{"compound": "Rb2I2BrCl3", "space_group": "R3m", "method": "RPA@r²SCAN", "enthalpy of formation [eV/atom]": -1.3}
{"compound": "Al2B2N2SbAs", "space_group": "Cm", "method": "HSE06", "V/N [Å3/atom]": 13}
{"compound": "K3BAsP", "space_group": "Cc", "method": "r2SCAN", "enthalpy of formation [eV/atom]": -0.5}
{"compound": "Zr2Fe2Al", "space_group": "Immm", "method": "v2-sregTM", "N(E) within ~0.2 eV of E_F [states/eV per atom]": 0.704}
{"compound": "LT-zirconium molybdate", "method": "r2SCAN", "remark": "without LO-TO splitting", "highest Γ-point phonon frequency [cm^-1]": 1015}
{"compound": "RbTaF6", "space_group": "Fm-3m", "system": "+2% uniaxial strain along [111]", "method": "r2SCAN", "unit-cell edge length a [Å]": 9.442, "mass density [g/cm³]": 3.003, "mean distance to the closest neighbouring atom [Å]": 2.020, "shortest F–neighbor distance in the first coordination shell [Å]": 1.907, "longest F–X distance (X = first-shell neighbor) [Å]": 1.907, "mean lateral strain ε_lat [%]": -0.949}
{"compound": "Mg2Zn5S7", "space_group": "R3m", "method": "SOGGA", "V/N [Å3/atom]": 20}
{"compound": "LaTi2InC", "space_group": "P4/mmm", "method": "PBEsol", "K_0 [GPa]": 103}
{"compound": "Sr8RuIr3", "space_group": "Pm-3m", "method": "LDA", "V/N [Å3/atom]": 29}
{"compound": "WTaS2Se2", "space_group": "P-6m2", "method": "MS-PBEl", "N(E) within ~0.2 eV of E_F [states/eV per atom]": 0.417}
{"compound": "LiCd2InTeSe3", "space_group": "Cm", "method": "PBEsol", "enthalpy of formation [eV/atom]": -0.6}
{"compound": "Sc4SnC2Sb", "space_group": "P-6m2", "method": "MACE-MPA-0 (machine-learned potential)", "Voigt–Reuss–Hill shear modulus [GPa]": 56.44, "aggregate Young's modulus Y (VRH) [GPa]": 138.9, "elastic stiffness constant C11 [GPa]": 187.5, "elastic stiffness constant C12 [GPa]": 67.09, "elastic stiffness constant C13 [GPa]": 32.73, "elastic stiffness constant C33 [GPa]": 146.1}
{"compound": "zinc-blende BeS", "space_group": "F-43m", "system": "-1.5% biaxial strain in the (110) plane", "method": "r2SCAN", "E(ε) − E(0) [meV/atom]": 4.782, "mean biaxial stress (tension positive) [GPa]": -3.497}
{"compound": "HfTiZr6Pd4", "space_group": "I4mm", "method": "HSE06", "V/N [Å3/atom]": 19}
{"compound": "Cs2TiF4Cl2", "space_group": "C2/m", "system": "P = 3 GPa", "method": "BEEF-vdW", "V/N [Å3/atom]": 22}
{"compound": "Si2CSn", "space_group": "Fmm2", "system": "biaxial ε_∥ = +3%, (010) plane", "method": "BEEF-vdW", "E(ε) − E(0) [meV/atom]": 19.80, "mean biaxial stress (tension positive) [GPa]": 5.282}